With HSE, we obtain for a Si DB with three Si nearest neighbours near the interface of Si(001)/SiO₂/HfO₂:La (distance from interface 1 0.7 Å, within Si, upper (001) face adjoining SiO₂) (remark: one site in one model; this method failed its lab check) an E_t − E_v (+1/0), Si of 0.02 eV, a (+1/0) charge transition level below the CBM of Si of 1.11 eV, a trap energy E_T − E_V for the +1/0 transition, with respect to the a-SiO₂ valence band of 3.95 eV, a (+1/0) charge transition level below the CBM of amorphous SiO₂ of 3.53 eV, a trap energy E_T − E_V for the +1/0 transition, with respect to the a-HfO₂ valence band of 2.36 eV and a (+1/0) charge transition level below the CBM of amorphous HfO₂ of 3.19 eV. Calculations on H-decorated C_Si near the (001) Si–SiO₂ interface (3.8 Å deep in Si, measured from interface 1) with TASK (remark: one site in one model; the same calculation in HSE06 missed its lab check) yield an E_t − E_v (0/-1), Si of 0.88 eV.